r²SCAN run on LaYMg2Au4 in R-3m finished: bulk modulus = 79 GPa